DFT results

With r²SCAN+rVV10, we obtain for Na6HSe2Cl [Fm-3m] a density of 2.62 g/cm3, a signed distance to the hull of all other phases (positive above) of 139 meV/atom and a cohesive energy per atom of 2.69 eV/atom. Calculations on hexagonal Hf$_4$SbTe$_3$ [No. 187] with DFT-LDA yield a density of 11.34 g/cm3 and a density of states at the Fermi level of 0.41 per eV per atom. With DFT (PBEsol), we obtain for orthorhombic intermetallic ZrIrBe [No. 62] a density of 11.17 g/cm3 and a density of states at the Fermi level of 0.61 per eV per atom. Calculations on BiSnTe2 [R-3m] with r²SCAN+rVV10 yield a density of 7.56 g/cm3, a signed distance to the hull of all other phases (positive above) of 115 meV/atom, a cohesive energy per atom of 2.90 eV/atom and a density of states at the Fermi level of 0.56 per eV per atom. Calculations on triclinic Na$_2$Sr$_2$PbO$_5$ (sodium strontium lead oxide) [No. 2] with r2SCAN meta-GGA yield a density of 5.71 g/cm3, a signed distance to the hull of all other phases (positive above) of 32 meV/atom and a cohesive energy per atom of 4.33 eV/atom. With r2SCAN meta-GGA, we obtain for orthorhombic NbFeSi (niobium iron silicide) [No. 62] a density of 7.06 g/cm3, a signed distance to the hull of all other phases (positive above) of -55 meV/atom, a cohesive energy per atom of 5.82 eV/atom and a density of states at the Fermi level of 0.59 per eV per atom. Calculations on ZrTc2 [Fd-3m] with DFT (PBEsol) yield a density of 9.55 g/cm3 and a density of states at the Fermi level of 1.30 per eV per atom. With r2SCAN meta-GGA, we obtain for tetragonal YTiGeH [No. 139] a density of 5.44 g/cm3, a signed distance to the hull of all other phases (positive above) of 14 meV/atom, a cohesive energy per atom of 4.57 eV/atom and a density of states at the Fermi level of 0.24 per eV per atom. Calculations on triclinic LiTbW$_2$O$_8$ (lithium terbium tungsten oxide) [No. 1] with r2SCAN meta-GGA yield a density of 7.53 g/cm3. With r2SCAN meta-GGA, we obtain for monoclinic CdZn(SCN)$_4$ [No. 5] a density of 2.32 g/cm3 and a cohesive energy per atom of 4.52 eV/atom. Calculations on monoclinic BeBrCl [No. 12] with PBE+D3 yield a density of 2.81 g/cm3. With r2SCAN meta-GGA, we obtain for hexagonal Ca$_2$(NO$_3$)(OH)$_3$ [No. 189] a density of 2.77 g/cm3, a signed distance to the hull of all other phases (positive above) of -5 meV/atom and a cohesive energy per atom of 4.44 eV/atom. With r2SCAN meta-GGA, we obtain for orthorhombic NdYSbTe$_3$ [No. 25] a density of 6.88 g/cm3, a signed distance to the hull of all other phases (positive above) of 57 meV/atom and a density of states at the Fermi level of 0.13 per eV per atom. With r2SCAN meta-GGA, we obtain for orthorhombic Cs$_3$Ag$_2$Pb$_2$Cl$_9$ (cesium silver lead chloride) [No. 64] a density of 4.22 g/cm3 and a cohesive energy per atom of 3.11 eV/atom. With r²SCAN+rVV10, we obtain for monoclinic SnGeBrF$_3$ [No. 4] a density of 4.36 g/cm3 and a cohesive energy per atom of 3.87 eV/atom. With r2SCAN meta-GGA, we obtain for tetragonal LaFeN$_2$ (lanthanum iron nitride) [No. 123] a density of 6.94 g/cm3, a cohesive energy per atom of 5.45 eV/atom and a density of states at the Fermi level of 0.165 per eV per atom.